Simulation summary

When negative charge carriers (e⁻) in Ba₂Ga₂SiO₇ (P2₁, No. 4) is calculated with r2SCAN + spin-orbit coupling, the thermoelectric power at 600 K and a carrier density of 1e+18 cm⁻³ is -471 μV/K, the thermoelectric power at 600 K and a carrier density of 1e+19 cm⁻³ is -277 μV/K and the thermoelectric power at 600 K and a carrier density of 1e+20 cm⁻³ is -109 μV/K.

When negative charge carriers (e⁻) in Ag₂GaBSe₄ (I4̄, No. 82) is calculated with HSE06 + spin-orbit coupling, the (S²σ/τ)_max at T = 300 K is 1.5 ×10¹⁰ W/(m K² s), the (S²σ/τ)_max at T = 600 K is 4.0 ×10¹⁰ W/(m K² s) and the (S²σ/τ)_max at T = 900 K is 7.3 ×10¹⁰ W/(m K² s).

When the S 2p core level of Mo15S19 (P63/m) (reference: 2H-TaS2, in space group 194) is calculated with r2SCAN, the binding energy relative to the Fermi level is 161.28 eV, the core-level shift is 0.47 eV, the initial-state core-level shift is 0.57 eV and the relaxation contribution to the binding energy shift is -0.10 eV.

We ran HSE06 + spin-orbit coupling on CdI2-type HfS₂ and found that its intrinsic S_aa(900 K) is -648 μV/K and its intrinsic c-axis thermopower at 900 K is 991 μV/K.

We ran r2SCAN on the indium vanadium oxide InVO₄ (Cmcm, No. 63) and found that its In RMS displacement per axis at 0 K is 0.035 Å, its V RMS displacement per axis at 0 K is 0.038 Å and its O RMS displacement per axis at 0 K is 0.059 Å.

We ran HSE06 on LiCdCoF6 (C2/c) and found that its electronic dielectric constant is 2.48, its RI is 1.57, its birefringence is 0.017, its sub-bandgap reflectance is 0.050 and its electronic polarizability volume is 8.41 Å³ per formula unit.

We ran r2SCAN on Li2CaHfF8 (I-4) (at 600 K) and found that its phonon thermal conductivity along the a axis is 2.1 W/(m·K), its κ_lat (b axis) is 2.1 W/(m·K) and its κ_ph ∥ c is 2.3 W/(m·K).

We ran r2SCAN + spin-orbit coupling on Sr₂NbO₃N (Cmcm, No. 63) (remark: The undoped crystal's own electrons and holes change the coefficient by 10 μV/K or more up to 10¹⁸ per cm³ at 900 K, and the second set's often at heavier doping and lower temperature too. Those values hang on the gap, and on giving electrons and holes the same relaxation time. r2SCAN usually makes a gap too narrow. HSE06 gives these bands a gap of 1.52 eV) and found that its intrinsic carrier density at 600 K is 8.1e+15 cm⁻³ and its intrinsic carrier density at 900 K is 2.9e+17 cm⁻³.

We ran r2SCAN + spin-orbit coupling on electrons in wolframite InTaO4 (P2/c) and found that its thermoelectric power at 600 K and a carrier density of 1e+18 cm⁻³ is -689 μV/K, its thermoelectric power at 600 K and a carrier density of 1e+19 cm⁻³ is -491 μV/K, its thermoelectric power at 600 K and a carrier density of 1e+20 cm⁻³ is -297 μV/K and its thermoelectric power at 600 K and a carrier density of 1e+21 cm⁻³ is -141 μV/K.

When the titanium niobium phosphide TiNbP (Pnma, No. 62) is calculated with r2SCAN, the superconducting transition temperature for μ* = 0.10 is 0.00 K and the superconducting transition temperature for μ* = 0.16 is 0.00 K.

We ran r2SCAN+rVV10 on CuBr2 (C2/m) and found that its F_vib including zero-point energy at 50 K is 22 meV/atom, its F_vib including zero-point energy at 100 K is 15 meV/atom, its F_vib including zero-point energy at 200 K is -13 meV/atom, its F_vib including zero-point energy at 298 K is -52 meV/atom, its F_vib including zero-point energy at 600 K is -215 meV/atom and its F_vib including zero-point energy at 1000 K is -491 meV/atom.

We ran r2SCAN+rVV10 on the strontium tin telluride Sr₅SnTe₆ (C2/m, No. 12) and found that its specific heat at constant volume at 298 K is 0.222 J/g·K.

We ran r2SCAN on the strontium silver zirconium sulfide Sr₂Ag₂ZrS₅ (C2/m, No. 12) and found that its mean onsite force constant of the silver atoms is 47 N/m, its mean onsite force constant of the strontium atoms is 72 N/m, its mean onsite force constant of the zirconium atoms is 134 N/m and its mean onsite force constant of the sulfur atoms is 99 N/m.

We ran r2SCAN on GeSi (P6̄m2, No. 187) and found that its 11 component of the elastic stiffness tensor in Voigt notation is 180 GPa, its 12 component of the elastic stiffness tensor in Voigt notation is 45.0 GPa, its 13 component of the elastic stiffness tensor in Voigt notation is 26.9 GPa, its 33 component of the elastic stiffness tensor in Voigt notation is 204 GPa and its 44 component of the elastic stiffness tensor in Voigt notation is 49.7 GPa.

When BaInAsO (Pmc2₁, No. 26) is calculated with r2SCAN + spin-orbit coupling (remark: The undoped crystal's own electrons and holes change the coefficient by 10 μV/K or more up to 10¹⁸ per cm³ at 600 K and up to 10¹⁹ at 900 K, and the second set's often at heavier doping and lower temperature too. Those values hang on the gap, and on giving electrons and holes the same relaxation time. r2SCAN usually makes a gap too narrow. HSE06 gives these bands a gap of 1.08 eV), the intrinsic S_aa(600 K) is -591 μV/K, the intrinsic S_aa(900 K) is -441 μV/K, the intrinsic S_bb(600 K) is -575 μV/K, the intrinsic S_bb(900 K) is -437 μV/K, the intrinsic c-axis thermopower at 600 K is 481 μV/K and the intrinsic c-axis thermopower at 900 K is 384 μV/K.

We ran HSE06 + spin-orbit coupling on the potassium tin arsenide KSnAs (P6₃mc, No. 186) and found that its undoped Seebeck coefficient at 600 K is -370 μV/K and its undoped Seebeck coefficient at 900 K is -246 μV/K.